cubic Mg3Ni2Ga intermetallic (Fd-3m), Ge-on-Ga substitution, 1 in 4; DFT-HSE06; mean density of states in a window of roughly ±0.4 eV centred on EF: 0.334 states/eV per atom
monoclinic TaPt2Se3Te3 (Cm); DFT-r2SCAN; mean density of states in a window of roughly ±0.2 eV centred on EF: 0.456 states/eV per atom
monoclinic In4PSb3 (Cm); DFT-r2SCAN; mean density of states in a window of roughly ±0.4 eV centred on EF: 0.054 states/eV per atom
tetragonal Co3Zn intermetallic (P4/mmm), (110) facet, 5.3 Å film; DFT-r2SCAN; electron work function: 4.39 eV